Within DFT (PBEsol), Mg₂Cd₂S₃Se [P3m1, No. 156] is found to have a B0 of 56 GPa.
titanium niobium carbide (TiNb₃C₄) [Pm3̄m, No. 221] was studied in DFT (PBEsol), where its theoretical band gap equals 0.00 eV.
Within DFT (PBEsol), CsSrSb [P4/nmm] is found to have a static refractive index n(0) averaged over directions of 2.525.
Within rVV10, BiAsSe₃ [R3m, No. 160] is found to have a modulus of rigidity (Hill average) of 23.13 GPa, an E_Hill of 58.40 GPa, an elastic constant C11 of 87.07 GPa, an elastic constant C12 of 28.80 GPa and an elastic constant C13 of 26.16 GPa.
cesium barium fluoride (CsBaF₃) [R3c, No. 161] (cell parameters taken from FrBaF₃) was studied in r2SCAN meta-GGA, where its minimum optical phonon frequency ω_min at the Γ point (imaginary modes negative) equals 47.07 cm-1.
NbRu2Pt [P4/mmm] was studied in PET-MAD-S 1.6 (machine-learned potential), where its B0 equals 250 GPa.
Within HSE06 hybrid DFT, the Zr-Pd-Zn compound Zr₄PdZn [Cmmm, No. 65] is found to have a mean atomic volume of 20.3 Å3/atom.
CaCu2 [Imma] was studied in r2SCAN meta-GGA, where its density of electronic states g(E) within roughly 0.2 eV on either side of the Fermi level equals 0.369 states/eV per atom, its modulus of rigidity (Hill average) equals 27.99 GPa, its E_Hill equals 73.42 GPa, its Voigt-Reuss-Hill Poisson ratio ν_VRH equals 0.311, its longitudinal wave velocity of the polycrystalline aggregate equals 4.483 km s⁻¹ and its vt (polycrystal) equals 2.345 km s⁻¹.
Within r2SCAN meta-GGA, RuPSe [P2₁/c, No. 14] ((001)-plane biaxial strain: +1.5%) is found to have a lattice parameter a of 6.025 Å, a unit-cell parameter b of 6.038 Å, a unit cell dimension c of 6.002 Å, a calculated density of 6.950 g/cm^3, an average distance from each atom to its closest neighbor of 2.409 Å and a shortest bond length from P to its first coordination sphere of 2.402 Å. Measurements on unstrained RuPSe (arsenopyrite type, P21/c) find a density of 7.14 g/cm³ (298 K, X-ray density).
Ta4Ru3 [P6/mmm] was studied in PET-OMat-S (machine-learned potential), where its minimum optical phonon frequency ω_min at the Γ point (imaginary modes negative) equals 77.96 cm-1.
Within SevenNet-l3i5 (machine-learned potential), Pb₄SnS₃Se₂ [Imm2, No. 44] is found to have a minimum optical phonon frequency ω_min at the Γ point (imaginary modes negative) of -113.1 cm-1.
ScMnAsO [P4/nmm, No. 129] ((001) in-plane biaxial strain of +1%, no out-of-plane cell relaxation) was studied in r2SCAN meta-GGA, where its average distance from each atom to its closest neighbor equals 2.313 Å, its shortest bond length from As to its first coordination sphere equals 2.500 Å and its maximum first-shell As–neighbour separation r_max equals 2.500 Å.
Within DFT (PBEsol), Ba₃P₂O₂Se₆ [P3̄m1, No. 164] ((0001)-plane biaxial strain: +0.75%) (remark: without LO-TO splitting) is found to have a highest phonon wavenumber at q = 0 (without LO–TO splitting) of 1053 cm-1.
Within vdW-DF-cx, TiMoGe2 [Imm2] (remark: doubtful: it includes the strain energy of another functional's geometry) is found to have an E_f of -0.22 eV per atom.
Within PBEsol+DMFT, the Hf-V-Ni compound Hf₂V₃Ni [R3̄m, No. 166] is found to have a maximum dynamically screened moment of a d shell in the paramagnetic state of 0.277 μB, a maximum instantaneous local moment of a d shell of 1.928 μB and an effective mass enhancement of 1.267.
TaNbWMo [P4mm] was studied in OFR2, where its E_f equals -0.12 eV per atom.
palladium ruthenium fluoride (PdRuF₆) [R3̄, No. 148] ((0001)-plane biaxial strain: -1%) was studied in DFT (PBEsol) (remark: doubtful: two programs disagree under PBEsol), where its magnetic moment equals 0.00 μB/atom.
K₄Na₂PBi [P6̄m2, No. 187] was studied in WC, where its E_f equals -0.33 eV per atom.
Mg3InN [Pm-3m] was studied in DFT (PBEsol), where its density of electronic states g(E) within roughly 0.2 eV on either side of the Fermi level equals 0.300 states/eV per atom, its modulus of rigidity (Hill average) equals 46.82 GPa, its E_Hill equals 116.1 GPa, its elastic constant C11 equals 117.2 GPa, its elastic constant C12 equals 53.09 GPa and its elastic constant C44 equals 60.37 GPa.
Within r2SCAN meta-GGA, Ca₂Ga₄Se₃S₅ [Pm, No. 6] (remark: doubtful) is found to have a harmonic average of the effective mass of holes over crystal directions of 0.735 m₀.
the Ta-Au compound TaAu₅ [C2/m, No. 12] ((001)-plane biaxial strain: +1.5%) was studied in DFT-LDA, where its mean atomic volume equals 17.0 Å3/atom.
the Ta-Ir-Al compound TaIrAl [Imma, No. 74] was studied in DFT (PBEsol) (remark: without LO-TO splitting), where its highest phonon wavenumber at q = 0 (without LO–TO splitting) equals 544 cm-1.
Within DFT (PBEsol), KLiSnS2 [C2/m] is found to have a static dielectric constant κ of 10.6.
Al4SbAs3 [P21] was studied in DFT (PBEsol) (remark: doubtful: differences from other cells or methods may come from unequal k-meshes, smearings or other settings), where its maximum zone-centre vibrational frequency of the computational cell equals 340.2 cm-1.